Calculated properties

SrAg intermetallic (P4/mmm) | r2SCAN (remark: doubtful: it includes the strain energy of another functional's geometry) | mixing energy relative to Sr and Ag in the Fm3̄m structure: -248.8 meV/atom